We ran hybrid DFT (HSE06) on SBr4 in Fdd2 and found that its calculated least direct gap is 2.00 eV.

When Mg3VO4 in P21/m is calculated with DFT (r2SCAN), the formation energy is -2.78 eV per atom.

We ran mBJ on half-Heusler SnRhTa and found that its calculated excess of the least direct gap over the band gap in mBJ is 0.37 eV.

When PbNbS3 in Pc is calculated with DFT (PBEsol), the volume is 22.0 Å³ per atom.

When Al5Re4Mo in P4/n is calculated with DFT (PBE), the magnetic moment is 0.00 μB per atom.

We ran DFT (PBE) on KSi2O2F5 in C2 and found that its density is 2.16 g/cm³, its energy above competing phases is 28 meV/atom and its cohesive energy is 5.21 eV/atom.

We ran DFT (r2SCAN) on CrNiKF6 in F-43m and found that its volume is 13.3 Å³ per atom.

When AgRbSe2 in P4/mbm is calculated with HSEsol, the magnetic moment is 0.00 μB per atom.